DFT results

With hybrid DFT (HSE06), we obtain for Ca3PbF8 (Pm-3m) (+1.6% biaxial strain in the (001) plane) a calculated lowest direct band-gap energy E_dir of 6.961 eV. Calculations on CHf2Si (P63/mmc) with DFT (PBEsol) yield a DOS near E_F (about ±0.2 eV) of 0.312 states/eV per atom, a VRH shear modulus G of 113.3 GPa, a polycrystalline Young's modulus (Hill) of 279.1 GPa, an elastic modulus C11 of 300.6 GPa, an elastic modulus C12 of 87.99 GPa and an elastic modulus C13 of 118.9 GPa. With DFT (PBEsol), we obtain for InKS3 (Cmc21) (remark: without LO-TO splitting) a highest Γ-point phonon frequency of 437 cm⁻¹. Calculations on MgS2TeZn2 (Imm2) with DFT (LDA) (remark: doubtful: it includes the strain energy of another functional's geometry) yield a ΔH_f of -0.8 eV/atom.